{"compound": "TiTeSe", "space_group": "P-3m1, No. 164", "system": "substrate: Si(111)", "method": "r2SCAN", "ε_misfit on Si(111) (best simple lattice match) [%]": 4.9, "epitaxial strain on silicon (111) at the optimal symmetry-conserving lattice match [%]": 4.9, "misfit strain for the best simple symmetry-preserving match to Si(111) [%]": 4.9, "minimum matching area on Si(111) within 2% lattice mismatch [Å²]": 154}